MgAg2SnSe4 (space group I-42m) (-0.5% biaxial strain in the (100) plane) was studied in HSEsol, where its lowest optical phonon at the zone centre (negative if imaginary) equals 37.66 cm⁻¹.
trinickel aluminide (Ni3Al) (space group I4/mmm) was studied in HSE06, where its energy of formation equals -0.35 eV per atom. When Ni3Al (cubic, Pm-3m) is measured, the formation enthalpy is -153.1 kJ/mol (298 K).
In2Ga2As3Sb (space group P3m1) (-0.5% biaxial strain in the (0001) plane) was studied in r2SCAN (remark: without LO-TO splitting), where its top optical phonon equals 251 cm⁻¹.
Within r2SCAN+rVV10, PdNiGeSi (space group Pmc21) is found to have a density of states within about 0.2 eV of the Fermi level of 0.268 states/eV per atom.
V2Pt3Zn (space group P4/mmm) was studied in r2SCAN (remark: without LO-TO splitting), where its top optical phonon equals 306 cm⁻¹.
Within HISS, Ti2Ag4Ni2B (space group I4/mmm) (keeping the Ti2Rh4Ni2B lattice) is found to have a calculated band gap of 0.00 eV.
Within LDA, NiMnCr4Se8 (space group F-43m) (remark: doubtful) is found to have a density of states within about 0.4 eV of the Fermi level of 0.461 states/eV per atom, a spin polarisation near the Fermi level of 61.03 % and a largest spin moment on one atom of 3.831 μB.
Within HSE06, Ba2ZrGeO6 (space group Fm-3m) (remark: doubtful: it includes the strain energy of another functional's geometry) is found to have an energy of formation of -2.89 eV per atom.